Computed values

PBE+D3(BJ) predicts that a sheet of VSn2PtS8 (space group P2) (1 layer) (remark: doubtful: the cell's symmetry or starting geometry may have kept it from a lower structure) has a formation energy from the elements of -0.46 eV per atom. r2SCAN+rVV10 gives a 2D sheet of Sn₃CuO₄ (space group Pmm2, orthorhombic) (2L) a cleavage energy of 0.44 J/m². DFT-PBE gives Co substituting for Na in NaLi7O4 (space group P-43m) (1 in 4) a total spin magnetic moment of the cell of 2 μ_B and a maximum atom-resolved spin moment of 1.795 μ_B. DFT-PBEsol predicts that a neutral H interstitial in L12 Cu3Au (space group Pm-3m) (32-atom cell) has a near-Fermi-level density of states (DOS, window half-width ≈ 0.4 eV) of 0.293 states/eV per atom. hybrid DFT (HSE06) predicts that Cu substituting for Pb in Pb2HfTiO6 (space group I4mm) (1 in 8) has a calculated largest energy gap near the Fermi level of 3.288 eV, a calculated gap between the highest occupied and lowest unoccupied levels of 3.288 eV, a total spin magnetic moment of the cell of 1 μ_B and a maximum atom-resolved spin moment of 0.687 μ_B. SevenNet-0 (machine-learned potential) predicts that AlGaAsSb (space group R3m, rhombohedral) has a minimum optical phonon frequency ω_min at the Γ point (imaginary modes negative) of 60.42 cm^-1. DFT (LDA) predicts that the (112̄0) face of CoRh (space group P6̄m2, hexagonal) (5.2 Å thick film) (remark: doubtful: it includes the strain energy of another functional's geometry) has a surface formation energy of 3.22 J/m². PBE+D3(BJ) gives an As substitutional on S in Al₄Se₃S (space group P3m1, trigonal) (doped with 11.1% arsenic) a calculated largest energy gap near the Fermi level of 0.929 eV and a calculated gap between the highest occupied and lowest unoccupied levels of 0.000 eV. PBE+D3(BJ) gives a 2D sheet of BiTeCl (space group P6₃mc, hexagonal) (2L) an electron band mass of 0.18 mₑ. DFT-PBEsol predicts that GaAl6SiAs8 (space group Pmm2) (far pair) (remark: doubtful) has an E_int of the pair (< 0 for attraction) of -0.154 eV. DFT (LDA) predicts that the (112̄0) face of GaInSb₂ (space group P3m1, trigonal) (4.5 Å thick film) has an E_vac − E_CBM of 3.96 eV. WC gives GeSi₂C₃ (space group P3m1, trigonal) a calculated largest energy gap near the Fermi level of 0.926 eV and a calculated gap between the highest occupied and lowest unoccupied levels of 0.926 eV.